Computed values

SnIn4S8 (R3m) was studied in r2SCAN with spin–orbit coupling (remark: The undoped crystal's own electrons and holes change the coefficient by 10 μV/K or more up to 10¹⁸ per cm³ at 600 K and up to 10¹⁹ at 900 K, and the second set's often at heavier doping and lower temperature too. Those values, of which some even have their sign reversed, hang on the gap, and on giving electrons and holes the same relaxation time. r2SCAN usually makes a gap too narrow. HSE06 gives these bands a gap of 1.26 eV), where its thermoelectric power of the undoped crystal at 600 K equals -515 uV/K and its thermoelectric power of the undoped crystal at 900 K equals -338 uV/K. Within r2SCAN with spin–orbit coupling, In4Te3 (Pnnm) (remark: The undoped crystal's own electrons and holes change the coefficient by 10 μV/K or more up to 10¹⁸ per cm³ at 600 K and up to 10¹⁹ at 900 K, and the second set's often at heavier doping and lower temperature too. Those values, of which some even have their sign reversed, hang on the gap, and on giving electrons and holes the same relaxation time. r2SCAN usually makes a gap too narrow. HSE06 gives these bands a gap of 0.44 eV) is found to have a thermoelectric power of the undoped crystal at 300 K of -31 uV/K, a thermoelectric power of the undoped crystal at 600 K of -59 uV/K and a thermoelectric power of the undoped crystal at 900 K of -100 uV/K. Within HSE06 with spin–orbit coupling, inverse perovskite SnCa3O is found to have a thermoelectric power of the undoped crystal at 300 K of -9 uV/K, a thermoelectric power of the undoped crystal at 600 K of -1 uV/K and a thermoelectric power of the undoped crystal at 900 K of 5 uV/K. Within r2SCAN with spin–orbit coupling, Pt3Sb (I4/mmm) (remark: The undoped crystal's own electrons and holes change the coefficient by 10 μV/K or more up to 10²¹ per cm³ at 300 K, up to 10²¹ at 600 K and up to 10²¹ at 900 K, and the second set's often at heavier doping and lower temperature too. Those values, of which some even have their sign reversed, hang on the overlap, and on giving electrons and holes the same relaxation time. HSE06 gives these bands no gap) is found to have an undoped a-axis Seebeck coefficient at 300 K of -11 uV/K, an undoped a-axis Seebeck coefficient at 600 K of -13 uV/K, an undoped a-axis Seebeck coefficient at 900 K of -11 uV/K, an undoped c-axis Seebeck coefficient at 300 K of 34 uV/K, an undoped c-axis Seebeck coefficient at 600 K of 38 uV/K and an undoped c-axis Seebeck coefficient at 900 K of 32 uV/K. CuBaSb (P6_3/mmc) was studied in r2SCAN with spin–orbit coupling (remark: The undoped crystal's own electrons and holes change the coefficient by 10 μV/K or more up to 10²⁰ per cm³ at 300 K, up to 10²⁰ at 600 K and up to 10²⁰ at 900 K, and the second set's often at heavier doping and lower temperature too. Those values, of which some even have their sign reversed, hang on the overlap, and on giving electrons and holes the same relaxation time. r2SCAN can close a real gap. HSE06 gives these bands no gap), where its thermoelectric power of the undoped crystal at 300 K equals -16 uV/K, its thermoelectric power of the undoped crystal at 600 K equals -6 uV/K and its thermoelectric power of the undoped crystal at 900 K equals 3 uV/K. Within HSE06 with spin–orbit coupling, Sr5P4 (Cmce) is found to have a thermoelectric power of the undoped crystal at 900 K of 9 uV/K. Within r2SCAN with spin–orbit coupling, AgCuAl2O4 (P-6m2) (remark: The undoped crystal's own electrons and holes change the coefficient by 10 μV/K or more up to 10¹⁸ per cm³ at 900 K, and the second set's often at heavier doping and lower temperature too. Those values hang on the gap, and on giving electrons and holes the same relaxation time. r2SCAN usually makes a gap too narrow. HSE06 gives these bands a gap of 2.34 eV) is found to have an undoped a-axis Seebeck coefficient at 900 K of 130 uV/K and an undoped c-axis Seebeck coefficient at 900 K of -751 uV/K. In2SrN2 (P6_3/mmc) was studied in r2SCAN with spin–orbit coupling (remark: The undoped crystal's own electrons and holes change the coefficient by 10 μV/K or more up to 10¹⁹ per cm³ at 900 K, and the second set's often at heavier doping and lower temperature too. Those values hang on the gap, and on giving electrons and holes the same relaxation time. r2SCAN usually makes a gap too narrow. HSE06 gives these bands a gap of 1.12 eV), where its thermoelectric power of the undoped crystal at 600 K equals -271 uV/K and its thermoelectric power of the undoped crystal at 900 K equals -208 uV/K. Within HSE06 with spin–orbit coupling, PdBa2O3 (Immm) is found to have an undoped a-axis Seebeck coefficient at 900 K of 611 uV/K, a Seebeck coefficient along b at zero doping and T = 900 K of -804 uV/K and an undoped c-axis Seebeck coefficient at 900 K of -1016 uV/K. Within HSE06 with spin–orbit coupling, Te3Se4 (C2/m) is found to have a thermoelectric power of the undoped crystal along its least conducting principal axis at 300 K of -4 uV/K, a thermoelectric power of the undoped crystal along its least conducting principal axis at 600 K of -10 uV/K and a thermoelectric power of the undoped crystal along its least conducting principal axis at 900 K of -10 uV/K. ζ-V2O5 was studied in r2SCAN with spin–orbit coupling (remark: The holes are so heavy that they may hop rather than move in bands, which the calculation assumes), where its Seebeck coefficient along the most conductive principal axis at 900 K without doping equals -647 uV/K, its intrinsic S at T = 900 K along the principal axis with the second-largest σ equals 130 uV/K and its thermoelectric power of the undoped crystal along its least conducting principal axis at 900 K equals 153 uV/K. AuYTe2 (Amm2) was studied in HSE06 with spin–orbit coupling, where its undoped a-axis Seebeck coefficient at 300 K equals -1 uV/K, its undoped a-axis Seebeck coefficient at 600 K equals -1 uV/K, its undoped a-axis Seebeck coefficient at 900 K equals -2 uV/K, its Seebeck coefficient along b at zero doping and T = 300 K equals -1 uV/K, its Seebeck coefficient along b at zero doping and T = 600 K equals -2 uV/K and its Seebeck coefficient along b at zero doping and T = 900 K equals -4 uV/K.